Simulation summary

Within DFT (r2SCAN), a H interstitial defect paired with Ga at the Hf position ($\mathrm{H_{i}}$–$\mathrm{Ga_{Hf}}$) in HfZrO$_4$ (space group Pc, no. 7) (compositionally ordered alloy) is found to have a metastable ε(0/-) − E$_v$ of 4.37 eV and a metastable ε(-/2-) − E$_v$ of 2.57 eV.
Sc at the Zr position paired with Ca at the Zr position ($\mathrm{Sc_{Zr}}$–$\mathrm{Ca_{Zr}}$) in m-ZrO$_2$ was studied in hybrid DFT (HSE06) (remark: the host may rearrange around Ca_Zr–Sc_Zr(-1)), where its metastable ε(-/2-) − E$_v$ equals 1.94 eV and its metastable E$_c$ − ε(-/2-) equals 3.27 eV.
Within DFT (r2SCAN), a H interstitial defect paired with Ba at the Hf position ($\mathrm{H_{i}}$–$\mathrm{Ba_{Hf}}$) in monoclinic HfO$_2$ is found to have a metastable ε(0/-) − E$_v$ of 0.71 eV and a metastable ε(2-/3-) − E$_v$ of 2.29 eV.
Within hybrid DFT (HSE06), Ga at the Al position paired with F at the O position ($\mathrm{Ga_{Al}}$–$\mathrm{F_{O}}$) in theta-Al$_2$O$_3$ is found to have a metastable ε(+/0) − E$_v$ of 5.42 eV, a metastable E$_c$ − ε(+/0) of 1.15 eV, a metastable ε(0/-) − E$_v$ of 4.96 eV and a metastable E$_c$ − ε(0/-) of 1.61 eV.
Sn at the Si position paired with S at the O position ($\mathrm{Sn_{Si}}$–$\mathrm{S_{O}}$) in quartz (SiO$_2$) (space group P3$_2$21, no. 154) was studied in DFT (r2SCAN), where its metastable ε(2+/+) − E$_v$ equals -0.14 eV.
Within hybrid DFT (HSE06), Y at the Hf position paired with F at the O position ($\mathrm{Y_{Hf}}$–$\mathrm{F_{O}}$) in zircon-type HfSiO$_4$ (remark: the host may rearrange around F_O–Y_Hf(-2)) is found to have a metastable ε(-/2-) − E$_v$ of 5.00 eV and a metastable E$_c$ − ε(-/2-) of 2.24 eV.
The Ga self-interstitial paired with C at the N position ($\mathrm{Ga_{i}}$–$\mathrm{C_{N}}$) in wurtzite GaN was studied in hybrid DFT (HSE06), where its metastable ε(2+/+) − E$_v$ equals 2.48 eV, its metastable E$_c$ − ε(2+/+) equals 0.72 eV, its metastable ε(+/0) − E$_v$ equals 2.43 eV and its metastable E$_c$ − ε(+/0) equals 0.76 eV.
Within DFT (r2SCAN), the O vacancy paired with the La vacancy ($\mathrm{V_{O}}$–$\mathrm{V_{La}}$) in hexagonal La$_2$O$_3$ (remark: the host may rearrange around v_La–v_O(+1); the host may rearrange around v_La–v_O(0)) is found to have a metastable ε(+/0) − E$_v$ of 1.00 eV.
The O vacancy paired with N at the O position ($\mathrm{V_{O}}$–$\mathrm{N_{O}}$) in bixbyite In$_2$O$_3$ (space group Ia$\bar{3}$, no. 206) was studied in DFT (r2SCAN) (remark: the host may rearrange around N_O–v_O(+6); N_O–v_O(+6) may not be converged), where its metastable ε(6+/5+) − E$_v$ equals -0.29 eV.